First-principles data

crystal, symmetry, functional, energy of formation [eV per atom]
RaCu9Al4, "I4/mcm, No. 140", r2SCAN, -0.18
MgAl2SiC3, "P6_3mc, No. 186", r2SCAN, -0.15